{"compound": "WMoSe2Te2", "space_group": "P-6m2, no. 187", "system": "substitutional Bi on the Te site, under +1.2% of biaxial strain in the (0001) plane, 12.5% Bi", "method": "LDA", "remark": "doubtful: the smearing may have much effect on the result", "net spin magnetic moment per cell [Bohr magnetons]": 0.000, "maximum site-projected spin moment [Bohr magnetons]": 0.000}
{"compound": "SnSi3S4Se4", "space_group": "P1, no. 1", "method": "PBEsol+D3", "conduction-band effective mass [m_e]": 0.40}